Computed values

The reaction Al(hfac)2* + F* → Al vacancy + AlF(hfac)2(g) at a top Al atom (originally bonded to 5 F) on α-AlF3(01-12) at its fivefold-coordinated site (1.92 nm^2 surface supercell) was studied in rev-vdW-DF2//r2SCAN+rVV10 (remark: not checked against measurements; a state may be metastable), where its etch product desorption energy equals 3.57 eV.

Within r2SCAN+rVV10, the reaction Co(tfac)2* → Co(tfac)2(g) (tfac = trifluoroacetylacetonate) at the added Co atom (originally bonded to 3 Co) on adatom on Co(0001) (1.31 nm^2 surface supercell) (remark: not checked against measurements; another spin state is close in energy; crowded by its periodic images) is found to have an etch product desorption energy of 3.80 eV.

The reaction Hf* + 4 F* → Hf vacancy + HfF4(g) at a top Hf atom (originally bonded to 5 F and 1 O) on amorphous HfO2 with 6.7 F per nm² (1.19 nm² cell) was studied in r2SCAN+rVV10 (remark: not checked against measurements; one patch of a glass that a learned potential made; the surface is metastable, as it has a lower form), where its etch product desorption energy equals 4.32 eV.

The reaction Zr(acac)2* + 2 F* → Zr vacancy + ZrF2(acac)2(g) at a top Zr atom (originally bonded to 6 F) on (100)-oriented β-ZrF4 surface (1.54 nm^2 surface supercell) was studied in r2SCAN+rVV10 (remark: not checked against measurements; crowded by its periodic images), where its etch product desorption energy equals 4.51 eV.

Within r2SCAN+rVV10, the reaction AlBr* + 2 F* → Al vacancy + AlF2Br(g) at a top Al atom (originally bonded to 4 F and 2 O) on AlOF (amorphous) (restructured surface, 1.39 nm² supercell) (remark: not checked against measurements; one site of one small amorphous model) is found to have an etch product desorption energy of 5.58 eV.

Within RPBE//r2SCAN+rVV10, the reaction Zn(CO)2* + 2 F* → Zn vacancy + ZnF2(CO)2(g) at a top Zn atom (originally bonded to 4 F and 1 O) on fluorinated wurtzite ZnO (10-10) surface with an F coverage of 11.9 nm⁻² (1.34 nm^2 surface supercell) (remark: not checked against measurements; a state may be metastable; the surface is metastable, as it has a lower form) is found to have an etch product desorption energy of 0.72 eV.

Within HSE06-D3(BJ)//r2SCAN+rVV10, the reaction AlBr* + 2 F* → Al vacancy + AlF2Br(g) at a top Al atom (originally bonded to 3 O and 3 F) on fluorinated α-Al2O3 (0001) surface with an F coverage of 15.3 nm⁻² (1.37 nm^2 surface supercell) (remark: not checked against measurements) is found to have an etch product desorption energy of 3.57 eV.

Within rev-vdW-DF2//r2SCAN+rVV10, the reaction ZrCl2* + 2 F* → Zr vacancy + ZrF2Cl2(g) at a top Zr atom (originally bonded to 6 F) on (-111)-oriented β-ZrF4 surface (1.80 nm^2 surface supercell) (remark: not checked against measurements) is found to have an etch product desorption energy of 1.67 eV.

The reaction Hf(OCH3)* + 3 F* → Hf vacancy + HfF3(OCH3)(g) at a top Hf atom (originally bonded to 6 F) on amorphous HfF4 (1.39 nm² cell) was studied in r2SCAN+rVV10 (remark: not checked against measurements; one site of one small amorphous model), where its etch product desorption energy equals 3.34 eV.

The reaction Co(TMEDA)* + 2 Cl* → Co vacancy + CoCl2(TMEDA)(g) (TMEDA = tetramethylethylenediamine) at a top Co atom (originally bonded to 5 Cl) on CoCl2(10-14) surface (1.49 nm^2 surface supercell) was studied in rev-vdW-DF2//r2SCAN+rVV10 (remark: not checked against measurements), where its etch product desorption energy equals 1.45 eV.

Within HSE06-D3(BJ)//r2SCAN+rVV10, the reaction La(CH3COO)2* + F* → La vacancy + LaF(CH3COO)2(g) at a top La atom (originally bonded to 9 F) on LaF3(0001) surface (1.33 nm^2 surface supercell) (remark: not checked against measurements) is found to have an etch product desorption energy of 5.87 eV.

Within r2SCAN+rVV10, the reaction Ni(N2H4)* + 2 Cl* → Ni vacancy + NiCl2(N2H4)(g) at a top Ni atom (originally bonded to 5 Cl) on NiCl2(10-14) surface (1.44 nm^2 surface supercell) (remark: not checked against measurements) is found to have an etch product desorption energy of 3.43 eV.

The reaction Y(C2H5)* + 2 F* → Y vacancy + YF2(C2H5)(g) at a top Y atom (originally bonded to 8 F) on YF3(010) surface (1.66 nm^2 surface supercell) was studied in r2SCAN+rVV10 (remark: not checked against measurements), where its etch product desorption energy equals 6.35 eV.

The reaction La(OiPr)2* + Cl* → La vacancy + LaCl(OiPr)2(g) at a top La atom (originally bonded to 8 Cl) on LaCl3(10-10) surface (1.96 nm^2 surface supercell) was studied in rev-vdW-DF2//r2SCAN+rVV10 (remark: not checked against measurements), where its etch product desorption energy equals 4.57 eV.

Within r2SCAN+rVV10, the reaction Rh(acac)2* → Rh(acac)2(g) at the added Rh atom (originally bonded to 3 Rh) on adatom on Rh(111) (1.55 nm^2 surface supercell) (remark: not checked against measurements; its electronic state is in doubt; r2SCAN+rVV10's magnetism here may be an artefact) is found to have an etch product desorption energy of 4.43 eV.

Within rev-vdW-DF2//r2SCAN+rVV10, the reaction Ga(TMEDA)* + 3 F* → Ga vacancy + GaF3(TMEDA)(g) (TMEDA = tetramethylethylenediamine) at a top Ga atom (originally bonded to 3 F and 2 O) on fluorinated β-Ga2O3(010), with 11.6 F per nm² (1.37 nm² cell) (remark: not checked against measurements; the surface is metastable, as it has a lower form) is found to have an etch product desorption energy of 4.34 eV.

The reaction Mo(HCOO)3* → Mo(HCOO)3(g) at the added Mo atom (originally bonded to 4 Mo) on adatom on Mo(110) (1.75 nm^2 surface supercell) was studied in RPBE//r2SCAN+rVV10 (remark: not checked against measurements; a state may be metastable), where its etch product desorption energy equals 3.64 eV.

The reaction SnH* + 3 F* → Sn vacancy + SnHF3(g) at a top Sn atom (originally bonded to 5 O and 1 F) on fluorinated (110) face of rutile-phase SnO2 carrying 9.3 fluorine atoms per square nanometer (1.29 nm^2 surface supercell) was studied in rev-vdW-DF2//r2SCAN+rVV10 (remark: not checked against measurements; a state may be metastable; sensitive to the slab's thickness), where its etch product desorption energy equals 4.43 eV.

The reaction Zr(CH3)3* + F* → Zr vacancy + ZrF(CH3)3(g) at a top Zr atom (originally bonded to already come out onto the surface, 6.4 Å from its site, and has 6 F) on F-covered monoclinic ZrO2(-111), 18.0 F atoms/nm² (restructured surface, 1.33 nm² supercell) was studied in HSE06-D3(BJ)//r2SCAN+rVV10 (remark: not checked against measurements; the surface has many rebuilt forms, and lower ones may exist; the surface is metastable, as it has a lower form), where its etch product desorption energy equals 2.09 eV.

The reaction MgI2* → Mg vacancy + MgI2(g) at a top Mg atom (originally bonded to 5 Cl) on MgCl2(10-14) surface (1.56 nm^2 surface supercell) was studied in rev-vdW-DF2//r2SCAN+rVV10 (remark: not checked against measurements), where its etch product desorption energy equals 2.63 eV.

Within ωB97M-V//r2SCAN+rVV10, the reaction Ag* + Cl* → Ag vacancy + AgCl(g) at a top Ag atom (originally bonded to 4 Cl) on AgCl(100) surface (1.81 nm^2 surface supercell) (remark: not checked against measurements; the whole slab distorted, so it may not be the real surface) is found to have an etch product desorption energy of 3.15 eV.

The reaction In(NH3)* + 3 F* → In vacancy + InF3(NH3)(g) at a top In atom (originally bonded to 3 O and 3 F) on fluorinated bixbyite In2O3(111), with 3.4 F per nm² (1.78 nm² cell) was studied in ωB97M-V//r2SCAN+rVV10 (remark: not checked against measurements; a state may be metastable), where its etch product desorption energy equals 6.01 eV.

Within RPBE//r2SCAN+rVV10, the reaction Ga(hfac)2* + F* → GaF(hfac)2(g) at the added Ga atom (originally bonded to 6 F) on GaF3(01-12) with one added GaF3 unit (2.01 nm² cell) (remark: not checked against measurements) is found to have an etch product desorption energy of 0.35 eV.

Within rev-vdW-DF2//r2SCAN+rVV10, the reaction Mn(CH3)* + Cl* → Mn vacancy + MnCl(CH3)(g) at a top Mn atom (originally bonded to 5 Cl) on MnCl2(10-14) surface (1.58 nm^2 surface supercell) (remark: not checked against measurements) is found to have an etch product desorption energy of 1.75 eV.